DFT results

Crystal, Symmetry, System, Method, Result
TiTaMo3, "Fmm2, orthorhombic", -, r²SCAN, volume 16.1 Å³ per atom
In7PAsSb5, P1, "neutral Sb vacancy (site 3 of 5), 28-atom cell", r²SCAN, mean outward shift of the defect site's first shell of neighbours -0.269 Å; largest shift of a host atom 0.808 Å
CoNi3, R-3m, "(11-20) surface, 3.7 Å film", PBEsol+SOC, work function 4.59 eV
ScCuIn (11-20), "P6_3/mmc, hexagonal", 9.0 Å thin film, r2SCAN+SOC, density of states within about 0.2 eV of the Fermi level 0.776 states/eV per atom